Calculations on hexagonal tungsten silicide (No. 180) (+2% biaxial strain in the (10-10) plane) with r2SCAN+D3(BJ) yield a strain energy per atom of 17.91 meV/atom and an average of the two in-plane principal stresses (tension taken as positive) of 10.53 GPa.
With PET-OMAD-S (machine-learned potential), we obtain for molybdenum (No. 229) (+1.6% biaxial strain in the (111) plane) a strain energy per atom of 8.063 meV/atom and an average of the two in-plane principal stresses (tension taken as positive) of 5.315 GPa.
Calculations on AgTlSe (Pnma) (-2.4% biaxial strain in the (010) plane, other dimensions held) with r²SCAN yield a strain energy per atom of 8.943 meV/atom and an average of the two in-plane principal stresses (tension taken as positive) of -2.584 GPa.
Calculations on AsTe₂ (No. 12) (+1.5% shear strain between [001] and [010]) with r²SCAN yield a strain energy per atom of 0.267 meV/atom and a σ_shear of 0.170 GPa.